Computed values

DD-RSH-CAM predicts that an O-site vacancy (V_{O}) in As₂O₈SrZn₂ (space group P2₁/c) (reduced coordinates (0.06, 0.63, 0.62), position 4e) (remark: further charges may be stable) has a (+2/0) CTL above the VBM of 3.74 eV and a (+2/0) CTL below the CBM of 3.96 eV.
PBE0 predicts that the complex formed by an Al-on-Ga substitution and a C-on-O substitution (Al_{Ga}–C_{O}) in monoclinic gallium oxide (remark: Al_Ga–C_O(+4) has rearranged away from the named sites; Al_Ga–C_O(+2) has rearranged away from the named sites; the host may rearrange around Al_Ga–C_O(+2)) has a (+4/+2) CTL above the VBM of 2.70 eV.
DFT-HSE06 gives a Mg-on-Al substitution (Mg_{Al}) in AlB₆O₁₈ScSr₆ (space group R-3) (remark: further charges may be stable) a (0/−1) CTL above the VBM of 0.64 eV and a (0/−1) CTL below the CBM of 6.26 eV.
r2SCAN with HSE06 band edges predicts that a N-on-O substitution (N_{O}) in GeI₆K₂O₁₈ (space group R-3) (18f lattice site located at 0.08, 0.16, 0.1) has a (+3/+2) CTL above the VBM of 1.16 eV, a (+3/+2) CTL below the CBM of 3.37 eV, a (0/−1) CTL above the VBM of 1.83 eV and a (0/−1) CTL below the CBM of 2.70 eV.
DFT-HSE06 gives a S-site vacancy (V_{S}) in ordered AgGaSe₁.₅S₀.₅ (space group C2) a (+2/0) CTL above the VBM of 0.64 eV, a (+2/0) CTL below the CBM of 1.01 eV, a (0/−1) CTL above the VBM of 1.49 eV and a (0/−1) CTL below the CBM of 0.15 eV.
r2SCAN+rVV10 with HSE06 band edges gives a B-on-Si substitution (B_{Si}) in silicon diselenide (space group P2₁/c) (reduced coordinates (0.36, 0.2, 0.36), position 4e) a (0/−1) CTL above the VBM of 1.09 eV and a (0/−1) CTL below the CBM of 2.16 eV.
DD-RSH-CAM predicts that a N-site vacancy (V_{N}) in K₃N₁₁P₆ (space group P4₁32) (Wyckoff position 12d at (0.12, 0.2, 0.45)) (remark: further charges may be stable) has a (−2/−3) CTL above the VBM of 5.84 eV and a (−2/−3) CTL below the CBM of 1.10 eV.
DD-RSH-CAM predicts that Te vacancy in Cd4TeSe3 (space group Pmm2) (remark: further charges may be stable) has a (+2/0) CTL above the VBM of 1.21 eV and a (+2/0) CTL below the CBM of 0.49 eV.
DFT-HSE06 gives a Zr-on-Nd substitution (Zr_{Nd}) in Ba₂NdO₆Sb (space group R-3) (remark: 4f levels left out) a (+1/−1) CTL above the VBM of 4.34 eV, a (+1/−1) CTL below the CBM of 1.39 eV, a (−1/−3) CTL above the VBM of 4.37 eV and a (−1/−3) CTL below the CBM of 1.36 eV.
DD-RSH-CAM gives interstitial H in Sc2TeO6 (space group P42/mnm) a (+1/−1) CTL above the VBM of 4.21 eV and a (+1/−1) CTL below the CBM of 1.75 eV.
r2SCAN with HSE06 band edges gives a Bi-site vacancy (v_{Bi}) in tetragonal scheelite bismuth vanadate (space group I4₁/a) a (+3/+2) CTL above the VBM of 0.34 eV and a (+3/+2) CTL below the CBM of 2.95 eV.
DFT-HSE06 predicts that a P-site vacancy (V_{P}) in ordered BeSnAs₁.₅P₀.₅ (space group C2) has a (+1/0) CTL above the VBM of 0.52 eV, a (+1/0) CTL below the CBM of 0.84 eV, a (0/−1) CTL above the VBM of 0.84 eV and a (0/−1) CTL below the CBM of 0.52 eV.
r2SCAN+rVV10 with HSE06 band edges predicts that a Se-site vacancy (V_{Se}) in bulk Janus 3R-molybdenum sulfide selenide has a (0/−1) CTL above the VBM of 0.76 eV, a (0/−1) CTL below the CBM of 0.61 eV, a (−1/−2) CTL above the VBM of 1.23 eV and a (−1/−2) CTL below the CBM of 0.15 eV.
DD-RSH-CAM gives an O-site vacancy (V_{O}) in B₂Ba₂MgO₆ (space group R-3m) a (−1/−2) CTL above the VBM of 6.77 eV and a (−1/−2) CTL below the CBM of 1.70 eV.
r2SCAN with HSE06 band edges gives F on N's site in Mg2NF (space group I41/amd) (remark: further charges may be stable) a (+2/0) CTL above the VBM of 2.94 eV and a (+2/0) CTL below the CBM of 0.67 eV.
r2SCAN with HSE06 band edges predicts that an Al-on-Mg substitution (Al_{Mg}) in BiMgO₅V (space group P2₁/c) (remark: further charges may be stable) has a (+1/0) CTL above the VBM of 3.26 eV and a (+1/0) CTL below the CBM of 1.14 eV.
DD-RSH-CAM predicts that interstitial H in BiSb7Te12 (space group C2/m) (remark: further charges may be stable) has a (+1/−1) CTL above the VBM of 0.31 eV and a (+1/−1) CTL below the CBM of 0.02 eV.
DFT-HSE06 gives a N-on-S substitution (N_{S}) in 2H-tin disulfide (space group P-3m1) a (0/−1) CTL above the VBM of 1.36 eV and a (0/−1) CTL below the CBM of 0.96 eV.
DFT-HSE06 predicts that the complex formed by a Ge-on-In substitution and a Mo-on-In substitution (Ge_{In}–Mo_{In}) in bixbyite indium oxide has a (+4/+3) CTL above the VBM of 1.41 eV and a (+4/+3) CTL below the CBM of 1.20 eV.
r2SCAN with HSE06 band edges gives a B-site vacancy (V_{B}) in lead tetraborate (space group Pmn2₁) (4b site (0.25, 0.82, 0.97)) (remark: further charges may be stable) a (+3/+1) CTL above the VBM of 0.17 eV, a (+3/+1) CTL below the CBM of 5.45 eV, a (+1/−1) CTL above the VBM of 0.99 eV, a (+1/−1) CTL below the CBM of 4.64 eV, a (−1/−2) CTL above the VBM of 1.68 eV and a (−1/−2) CTL below the CBM of 3.94 eV.
DFT-HSE06 predicts that a Dy-on-Mg substitution (Dy_{Mg}) in brannerite-type magnesium metavanadate (space group C2/m) (remark: 4f levels left out) has a (+1/0) CTL above the VBM of 2.97 eV and a (+1/0) CTL below the CBM of 1.19 eV.
DD-RSH-CAM gives interstitial Er (Erᵢ) in spinel Er₂MgSe₄ (remark: further charges may be stable; 4f levels left out) a (+3/+2) CTL above the VBM of 1.98 eV, a (+3/+2) CTL below the CBM of 0.65 eV, a (+2/+1) CTL above the VBM of 2.32 eV, a (+2/+1) CTL below the CBM of 0.31 eV, a (+1/0) CTL above the VBM of 2.60 eV and a (+1/0) CTL below the CBM of 0.03 eV.
DFT-HSE06 predicts that interstitial F (Fᵢ) in orthorhombic perovskite potassium calcium fluoride has a (+1/0) CTL above the VBM of 0.63 eV, a (+1/0) CTL below the CBM of 8.34 eV, a (0/−1) CTL above the VBM of 2.47 eV and a (0/−1) CTL below the CBM of 6.49 eV.
DFT-HSE06 gives interstitial H in Cd4BeS5 (space group I-4) a (+1/−1) CTL above the VBM of 2.15 eV and a (+1/−1) CTL below the CBM of 0.44 eV.